| formula | space group | system | functional | remark | result |
|---|---|---|---|---|---|
| Cs2SrSnGeS4 | Cm | - | mBEEF | - | calculated energy gap 1.4 eV |
| tetragonal Ba1 O2 Pb1 | P4/mmm | - | HSE06 | - | calculated minimum direct band gap 1.238 eV; mh* (harmonic average over directions) 0.205 m_0; shear modulus (VRH average) 40.46 GPa; Hill-averaged Young's modulus 104.9 GPa; C11 133.7 GPa; C12 64.41 GPa |
| orthorhombic Co1 Ni3 Si4 V4 | Pmm2 | 8 GPa | HSE06 | - | cell volume per atom 13 Å³/atom |
| trigonal Al1 In1 Si2 Te6 | P312 | - | r2SCAN+D3(BJ) | - | shear modulus (VRH average) 16.91 GPa; Hill-averaged Young's modulus 42.26 GPa; C11 92.81 GPa; C12 27.96 GPa; C13 7.87 GPa |
| monoclinic Ge1 Si5 | P2/c | (001) in-plane biaxial strain of +3%, no out-of-plane cell relaxation | PBEsol | - | calculated minimum direct band gap 0.254 eV |
| hexagonal Al1 Gd1 Pd1 | P-62m | - | PBEsol | - | formation enthalpy -0.9 eV per atom |
| cubic In1 Pd3 | Pm-3m | under uniaxial strain of -0.8% in the [111] direction | LDA | - | density of states N(E) averaged over approximately EF ± 0.2 eV 0.849 states/eV per atom; average electron speed at the Fermi level 3.429 10⁵ m/s |
| orthorhombic Ca1 O10 V4 | Pmm2 | ferromagnetic | HLE17 | - | net magnetic moment μ 0.1 μB per atom |
| tetragonal Ag1 Al4 Co3 | P4/mmm | 3 GPa | LDA | - | density of states N(E) averaged over approximately EF ± 0.2 eV 0.491 states/eV per atom |
| monoclinic Ac2 Bi1 Li4 Na2 Sb3 | Cm | - | r2SCAN | - | mh* (harmonic average over directions) 0.273 m_0 |
| rhombohedral Cu1 F6 Mo1 | R-3 | - | AM05+U | - | net magnetic moment μ 0.1 μB per atom |
| monoclinic Ag4 Co1 Cu3 | Pm | - | r2SCAN | doubtful: it includes the strain energy of another functional's geometry | formation enthalpy 0.2 eV per atom |
| tetragonal As2 Ca1 Cu2 | P4/nmm | - | PBEsol | - | cell volume per atom 17 Å³/atom |
| tetragonal Ni5 Pd1 | P4/mmm | - | r2SCAN | - | cell volume per atom 11 Å³/atom |
| rhombohedral O2 Tl1 Yb1 | R-3m | - | HSE06 | doubtful | mh* (harmonic average over directions) 0.444 m_0 |
| orthorhombic La5 P4 S1 | Immm | - | PET-OMat-S (machine-learned potential) | without LO-TO splitting | highest Γ-point phonon frequency 258 cm-1 |